Crystal  Space group  Theory  Calculated energy band gap [eV]
Ge3Si3N8  Pm  DFT (PBEsol)  3.1